We ran HSE06+D3 on PbMg2I6 (P-31m) and found that its energy of formation is -1.02 eV per atom. We ran r²SCAN+rVV10 on RbBi2F7 (Cm) and found that its energy of formation is -2.73 eV per atom. We ran DFT-r2SCAN on Cs3NbSn3Sb2 (Cmcm) and found that its energy of formation is -0.24 eV per atom. We ran r²SCAN+rVV10 on ThTe3 (P2_1/m) and found that its energy of formation is -1.14 eV per atom.